Within r2SCAN meta-GGA, V_P-Si_Ga in zinc-blende GaP (charge state 0) (remark: such values missed their lab check, which had only other elements; one k-point can split like atoms by about 0.3 eV) is found to have an initial-state EB(defective) − EB(pristine) for Ga 2p, averaged over 2 atoms 2.6 Å from the defect center of 0.38 eV, an initial-state ΔBE(P 2p) vs. defect-free crystal (single atom at r = 2.9 Å from defect center) of 0.13 eV, an initial-state EB(defective) − EB(pristine) for P 2p, averaged over 2 atoms 3.0 Å from the defect center of 0.10 eV, an initial-state ΔBE(Ga 2p) vs. defect-free crystal (single atom at r = 3.2 Å from defect center) of 0.82 eV, an initial-state EB(defective) − EB(pristine) for P 2p, averaged over 2 atoms 3.7 Å from the defect center of 0.07 eV and a mean Ga 2p BE shift vs. defect-free bulk in the initial-state approximation (3 atoms 4.0 Å from the defect centre, lower-valued of 2 groups at this distance) of 0.02 eV.
Within r2SCAN meta-GGA, V_As-Ga_As in zinc-blende GaAs (charge state -1) (remark: such values missed their lab check, which had only other elements; one k-point can split like atoms by about 0.3 eV) is found to have an initial-state ΔBE(Ga 2p) vs. defect-free crystal (single atom at r = 1.6 Å from defect center) of -0.46 eV, an initial-state ΔBE(Ga 2p) vs. defect-free crystal (single atom at r = 2.0 Å from defect center) of -2.07 eV, an initial-state ΔBE(Ga 2p) vs. defect-free crystal (single atom at r = 3.0 Å from defect center) of 0.29 eV, a gallium 2p initial-state core-level shift (CLS) in binding energy with respect to the pristine crystal, for the one atom with the lower value among 2 inequivalent types 3.1 Å from the center of the defect of -1.02 eV, a Ga 2p BE shift vs. defect-free bulk in the initial-state approximation (single atom 3.1 Å from the defect centre, higher-valued of 2 environments at this distance) of -0.91 eV and an initial-state ΔBE(Ga 2p) vs. defect-free crystal (single atom at r = 3.5 Å from defect center) of 0.52 eV.